Calculated properties

formula	space group	case	functional	remark	result
cubic boron arsenide	-	Cᵢ diffusion, path: the lowest for long-range travel, charge 0	hybrid DFT (HSE06)	a change of spin could lower the barrier; not checked against measurements	migration barrier 1.08 eV; migration volume (positive if pressure raises the barrier) 0.6 Å³; slope of the migration barrier with tensile biaxial strain in the (001) plane (minimum over orientations) -55 meV/%; slope of the migration barrier with tensile biaxial strain in the (001) plane (maximum over orientations) 87 meV/%; slope of the migration barrier with tensile strain under uniaxial stress along [110] (minimum over orientations) -99 meV/%; slope of the migration barrier with tensile strain under uniaxial stress along [110] (maximum over orientations) 63 meV/%
TaN (tantalum nitride)	P6̄m2	Ca diffusing by the vacancy mechanism, substitutional on the Ta site, paired with V_Ta	RPBE on r2SCAN geometries	not checked against measurements; a structure wasn't relaxed in its final electronic state; activation energies built on it missed their lab check	migration barrier (within the (001) plane) 3.71 eV; upper bound on the migration barrier (in all three dimensions) 4.06 eV; top of the highest hop in which the guest moves (above the lowest guest-vacancy pair) 1.07 eV